W3Nb (P4/mmm) by HISS (remark: without LO-TO splitting) => top zone-centre optical mode 276 cm-1
AlGaBAs3 (P3m1) by SOGGA11 (remark: without LO-TO splitting) => top zone-centre optical mode 620 cm-1
NbCa3O4 (P2/c) by r²SCAN (remark: without LO-TO splitting) => top zone-centre optical mode 498 cm-1
YK2O6I (Fm-3m), (001) biaxial strain, ε = +2% by rVV10 (remark: without LO-TO splitting) => top zone-centre optical mode 718 cm-1